{"formula": "C6 Nb5 Ta1", "sg": "P-6", "case": "point defect v(Nb)^0 (site 1 of 4), 36-atom supercell, referenced to the pure elements", "xc": "r²SCAN+rVV10", "remark": "doubtful: it includes the strain energy of another functional's geometry", "E_form [eV]": 3.03}
{"formula": "C1 Mo1", "sg": "P63/mmc", "case": "point defect Sb(Mo), substituted fraction x = 1/18", "xc": "DFT-PBEsol", "near-Fermi-level density of states (DOS, window half-width ≈ 0.4 eV) [states/eV per atom]": 0.338}
{"formula": "Pd2Sb2TeSe", "sg": "P21", "xc": "DFT-r2SCAN", "volume [Å3/atom]": 23.0}
{"formula": "A15 Ta3Ge", "xc": "DFT-PBE", "volume [Å3/atom]": 17.3}
{"formula": "ordered Mg0.75Hg0.25S0.75Se0.25", "sg": "Pm", "case": "point defect v(Hg)^0, 32-atom supercell, referenced to the pure elements", "xc": "PET-OMat-S (machine-learned potential)", "E_form [eV]": 2.01}
{"formula": "O5 Ta2 (100) surface", "sg": "Pmmn", "case": "9.7 Å thick film", "xc": "HSE06@PBE", "theoretical energy band gap [eV]": 4.17, "experiment": "bulk O5 Ta2 (phase not stated): band gap 4.1 eV (approximate value)"}
{"formula": "rock-salt CaSe (001) surface", "sg": "Fm-3m", "case": "11.8 Å thick film", "xc": "DFT-r2SCAN", "theoretical direct band gap [eV]": 2.680, "experiment": "bulk CaSe (NaCl structure, Fm-3m): smallest direct gap 4.9 eV (2 K, at X)"}
{"formula": "hexagonal CdTe (11-20) surface", "case": "7.0 Å thick film", "xc": "DFT-PBE", "mean nearest-neighbour distance [Å]": 2.808, "height difference between the highest and lowest nuclei in the film [Å]": 5.017, "shortest interatomic distance d_min [Å]": 2.786}
{"formula": "Ba1 F1 Li1 Te1 (100) surface", "sg": "P4/nmm", "case": "6.7 Å thick film", "xc": "DFT-PBE", "CBM depth below vacuum [eV]": 2.20}
{"formula": "Bi1 Cl1 Se1 (001) surface", "sg": "Pnma", "case": "11.2 Å thick film", "xc": "DFT-PBEsol", "mean nearest-neighbour distance [Å]": 2.798, "height difference between the highest and lowest nuclei in the film [Å]": 10.74, "shortest interatomic distance d_min [Å]": 2.687}
{"formula": "LaCuOTe", "sg": "P4/nmm", "case": "(100) surface, 8.4 Å film", "xc": "DFT-PBE", "mean nearest-neighbour distance [Å]": 2.419, "height difference between the highest and lowest nuclei in the film [Å]": 6.603, "shortest interatomic distance d_min [Å]": 2.225}
{"formula": "TaWSSe3", "sg": "P3m1", "case": "V substituting for Ta, 1 in 4", "xc": "MACE-MPA-0 (machine-learned potential)", "remark": "doubtful: it includes the strain energy of another functional's geometry", "substitution energy E_sub [eV]": 0.62}
{"formula": "Hf2 N6 Nb3 Ti1", "sg": "P3m1", "case": "point defect v(N)^0 (site 5 of 6), supercell of 48 atoms", "xc": "DFT-r2SCAN", "average nearest-neighbor outward relaxation at the defect site [Å]": 0.011, "largest displacement magnitude among host-lattice atoms [Å]": 0.083}
{"formula": "Li2AgIn", "sg": "F-43m", "case": "(110) surface, 11.5 Å film", "xc": "DFT-PBEsol", "mean nearest-neighbour distance [Å]": 2.738, "height difference between the highest and lowest nuclei in the film [Å]": 9.240, "shortest interatomic distance d_min [Å]": 2.685}
{"formula": "Se1 V1", "case": "(11-20) thin film, about 7 Å thick, with sulfur in place of the outermost selenium", "xc": "DFT-PBE", "magnetic moment per atom [μ_B/atom]": 1.05}
{"formula": "Ga3 Ti1", "case": "(100) thin film, about 8 Å thick, with germanium in place of the outermost gallium", "xc": "DFT-PBE", "theoretical energy band gap [eV]": 0.00}
{"formula": "Al4 N6 Sc1 Y1", "sg": "Cm", "xc": "DFT-PBE", "effective mass of electrons [m0]": 0.42}
{"formula": "CuGaI4", "sg": "C2/m", "case": "sheet, 2 layers", "xc": "PBE+D3(BJ)", "mean nearest-neighbour distance [Å]": 2.756, "thickness excluding van der Waals radii [Å]": 10.14, "mean interlayer spacing ⟨d⟩ [Å]": 6.636}
{"formula": "Mg1 O6 Ta2 (001) surface", "sg": "P42/mnm", "case": "18.5 Å thick film", "xc": "DFT (LDA)", "remark": "doubtful: it includes the strain energy of another functional's geometry", "E_surf [J m⁻²]": 2.47}
{"formula": "ordered Li2Se0.75S0.25", "sg": "Pm-3m", "xc": "MACE-MPA-0 (machine-learned potential)", "compression modulus [GPa]": 34}
{"formula": "ordered CaHf0.25Zr0.75S3", "sg": "Pm", "xc": "DFT-r2SCAN", "remark": "doubtful: it includes the strain energy of another functional's geometry", "formation energy referenced to the Pnma phases of CaZrS3 and CaHfS3 [meV atom⁻¹]": 0.097}
{"formula": "CoPtPdNi", "sg": "P4mm", "xc": "DFT-PBEsol", "lowest zone-center optical phonon frequency (negative if imaginary) [cm⁻¹]": 102.0}
{"formula": "inverse spinel Mg2TiO4", "sg": "Imma", "case": "neutral O vacancy (next to 3 Mg and 1 Ti), 28-atom cell, from the pure elements", "xc": "SCAN", "remark": "doubtful: it includes the strain energy of another functional's geometry", "E_form [eV]": 6.70}
{"formula": "BiSb3Se2Te4", "sg": "Cm", "case": "(010) surface, 4.2 Å film", "xc": "PET-OMat-S (machine-learned potential)", "E_surf [J m⁻²]": 0.14}